Computed values

HSE06 gives MnMoV2 (space group #123) a near-Fermi-level density of states (DOS, window half-width ≈ 0.4 eV) of 0.464 states/eV per atom.

PBEsol predicts that a (001) slab of CuMoO4-III (17.4 Å slab) (remark: not the ground state) has an E_surf of 0.3 J m-2.

vdW-DF3-opt2 predicts that a (100) slab of MgPb2SSe2 (space group #44) (8.1 Å slab) (remark: doubtful: it includes the strain energy of another functional's geometry) has an E_surf of 0.6 J m-2.

r2SCAN gives Li substituting for Mg in MgAu3Cu (space group C2/c) (1 in 6) an a-axis lattice constant of 4.704 angstrom, a lattice parameter b of 14.90 angstrom, a unit-cell parameter c of 4.696 angstrom, an average distance from the dopant site to its 12 nearest neighbors of 2.806 angstrom and a relative change in volume per atom of -0.975 %.

vdW-DF2 gives a (110) slab of MoRh4Zr5 (space group #123) (9.3 Å slab) (remark: doubtful) a near-Fermi-level density of states (DOS, window half-width ≈ 0.2 eV) of 0.837 states/eV per atom.

HSEsol gives LaY5C3Se3 (space group Cm) a theoretical VBM–CBM gap of 0.4 eV.

HISS+SOC gives a sheet of Ta2Mo3S10 a vacuum work function of 6.3 eV.

MACE-MPA-0 (machine-learned potential) gives Ta substituting for Hf in Hf4RuRh3 (space group I4/mmm) (1 in 16) a ΔE_sub of 1.3 eV.

PBEsol+DMFT gives hafnium replacing nickel in awaruite (FeNi3) (1 out of 24) a largest paramagnetic-state d-shell local moment at long times of 2.480 μB and a largest instantaneous d-electron local moment of 2.713 μB.

PBEsol predicts that a neutral nickel vacancy defect (site 3 of 3) in Ni7Ta (space group #187) (supercell size: 24 atoms) has a near-Fermi-level density of states (DOS, window half-width ≈ 0.4 eV) of 1.394 states/eV per atom.

PBE0 predicts that S substituting for Te in HgGa2Se2Te2 (space group C2) (1 in 10) has a theoretical widest band gap in the vicinity of the Fermi level of 2.098 eV and a theoretical electronic gap between occupied and empty levels of 2.098 eV.

r2SCAN+D3(BJ) gives a sheet of Bi2PoSe2 (space group #160) (2 ML) a cleavage energy Ecl of 0.5 J m-2.

HSE06 predicts that a neutral hafnium-on-iron antisite defect (16-fold site) in Fe5Hf (space group #216) (24-atom host supercell, Fe-rich regime) (remark: doubtful: it includes the strain energy of another functional's geometry) has a formation enthalpy of 0.4 eV.

PET-OMAD-S+D3(BJ) (machine-learned potential) gives the (100) surface of MgCd2S3 (space group Cmc21) (18.4 Å film) an E_surf of 0.6 J m-2.

HSE06 gives a (10-10) film of Ca3Ga3Ge2Mn (thickness t ≈ 12 Å (ordered-cell indices), Mg substitution at the outermost Ca sites) a vacuum work function of 4.0 eV.

LDA gives bromine replacing chlorine (next to 1 Cu) in Cl6Cs2CuPd (space group #139) (1 out of 24) a near-Fermi-level density of states (DOS, window half-width ≈ 0.4 eV) of 0.362 states/eV per atom.

PBEsol predicts that fluorine replacing oxygen in NiO2Te (space group #166) (1 out of 16) (remark: doubtful) has a ΔE_sub of -1.0 eV.

PBEsol predicts that the (11-20) surface of Cd5S3Te2 (space group R3m) (4.3 Å film) has an ionisation energy of 5.7 eV.

HSEsol predicts that the (010) surface of GeSiO4 (space group Cmmm) (9.2 Å film) has an EA of 4.7 eV.

r2SCAN gives cadmium replacing calcium in CaHfN2 (space group #166) (1 out of 16) a ΔE_sub of 3.2 eV.

HSE06 gives the (010) surface of Sn5BiSe6 (space group C2/m) (6.2 Å film) (remark: doubtful) a near-Fermi-level density of states (DOS, window half-width ≈ 0.2 eV) of 0.198 states/eV per atom.

LDA gives a neutral Mn vacancy in MnF2 (space group Pbcn) (24-atom cell, F-rich) (remark: doubtful: it includes the strain energy of another functional's geometry) a formation enthalpy of -5.0 eV.

PBEsol gives fluorine replacing oxygen (next to 2 Al and 1 As) in AlAsO4 (space group #65) (1 out of 32) a ΔE_sub of 0.3 eV.

DD-r2SCANH gives N substituting for S (site 5 of 6) in Cd3HgZn2S6 (space group P3m1) (1 in 18) (remark: doubtful) a total magnetic moment per cell of 0.000 μB and a maximum local spin moment of 0.000 μB.

OFR2 predicts that AsIrZr (space group #44) (remark: doubtful: it includes the strain energy of another functional's geometry) has a formation energy from the elements of -0.9 eV per atom.

PET-MAD-S 1.6 (machine-learned potential) predicts that a (100) slab of Bi2SSc2Sr2 (space group #139) (7.3 Å slab) has an E_surf of 0.7 J m-2.

rev-vdW-DF2 predicts that a sheet of Ac2Br2Si (space group #164) (2 ML) has an EA of 4.4 eV.

PBEsol gives La6SbBi3As2 (space group C2) a formation energy from the elements of -1.2 eV per atom.

optB86b-vdW predicts that a neutral scandium vacancy defect in MgPd3Sc2 (space group #123) (supercell size: 24 atoms, reference: pure elements) (remark: doubtful: it includes the strain energy of another functional's geometry) has a formation enthalpy of 2.8 eV.

r2SCAN gives a neutral manganese vacancy defect in Mn6N (space group #12) (supercell size: 28 atoms) (remark: doubtful) a largest host-atom relaxation distance of 0.257 angstrom.

PBEsol gives the (001) surface of MnNiP (space group P4/nmm) (11.6 Å film) an E_surf of 2.2 J m-2.

PBEsol gives La2MgSn8 (space group #65) an a-axis lattice constant of 6.671 angstrom, a lattice parameter b of 6.682 angstrom and a unit-cell parameter c of 13.18 angstrom.